First-principles data

CuAgAl2Te4 (space group I-4) / optB88-vdW / heat of formation: -0.33 eV/atom
ordered In$_{0.5}$Al$_{0.25}$Ga$_{0.25}$Se (space group Cm) / rSCAN (remark: doubtful: it includes the strain energy of another functional's geometry) / heat of formation: -0.69 eV/atom
SnGe$_2$ (space group P-3m1) / DFT-r2SCAN / heat of formation: 0.05 eV/atom
V2Pb (space group I4/mmm) / RPA@r²SCAN / heat of formation: 0.15 eV/atom
ordered Mg$_{0.75}$Hg$_{0.25}$Se$_{0.5}$Te$_{0.5}$ (space group R3m) / DFT-r2SCAN / heat of formation: -1.01 eV/atom
ordered K$_{1.5}$Rb$_{0.5}$GeAs$_2$ (space group Cm) / PET-MAD-S 1.6 (machine-learned potential) / heat of formation: -0.52 eV/atom
HfNbAs (space group P4/nmm) / MS-PBEl (remark: doubtful: it includes the strain energy of another functional's geometry) / heat of formation: -0.76 eV/atom
La2Co2AlSi (space group P4mm) / TM / heat of formation: -0.52 eV/atom
GaNa$_4$I$_2$Cl$_3$ (space group Cm) / DFT-PBEsol / heat of formation: -1.42 eV/atom
ordered W$_{0.5}$Mo$_{0.5}$Ni (space group Pm) / AM05 (remark: doubtful: it includes the strain energy of another functional's geometry) / heat of formation: -0.03 eV/atom
ordered CdS$_{0.4}$Se$_{0.2}$Te$_{0.4}$ (space group R3m) / PET-OMat-S (machine-learned potential) / heat of formation: -0.53 eV/atom
ZnCu$_2$GeS$_2$Se$_2$ (space group Fmm2) / DFT-r2SCAN / heat of formation: -0.50 eV/atom
AlGa$_4$ScAs$_6$ (space group P3m1) / DFT-PBEsol / heat of formation: -0.40 eV/atom
Ti3Mo2Pt (space group P4/mmm) / optB88-vdW / heat of formation: -0.45 eV/atom
Zr$_2$LaCaO$_6$ (space group R32) / WC (remark: doubtful: it includes the strain energy of another functional's geometry) / heat of formation: -3.31 eV/atom
ZrTiAu (space group Imma) / DFT-HSE06 (remark: doubtful: it includes the strain energy of another functional's geometry) / heat of formation: -0.28 eV/atom
Ga$_2$Ce$_6$ON (space group Fm-3m) / MACE-MPA-0 (machine-learned potential) / heat of formation: -1.10 eV/atom
GaIn$_2$SbAs$_2$ (space group I-4m2) / DFT-HSE06 (remark: doubtful: it includes the strain energy of another functional's geometry) / heat of formation: -0.30 eV/atom
CuHg2GaSe4 (space group I-42m) / DFT (LDA) (remark: doubtful: it includes the strain energy of another functional's geometry) / heat of formation: -0.30 eV/atom
ordered Rb$_{0.5}$K$_{0.5}$Ba$_{0.5}$Sr$_{0.5}$Br$_3$ (space group R3) / MS-PBEl / heat of formation: -2.12 eV/atom
NiK$_2$Sr$_2$O$_2$Se$_2$ (space group I4/mmm) / DFT-r2SCAN (remark: doubtful) / heat of formation: -1.64 eV/atom
NbNiPd (space group I4mm) / r²SCAN+rVV10 / heat of formation: -0.29 eV/atom
AlB2-type HfB2 (space group P6/mmm) / PET-MAD-S 1.6 (machine-learned potential) / heat of formation: -1.08 eV/atom [expt.: formation enthalpy = -336.6 kJ/mol (hexagonal, 298 K)]
Ir$_2$TiCa (space group P4/mmm) / DFT-PBEsol / heat of formation: -0.59 eV/atom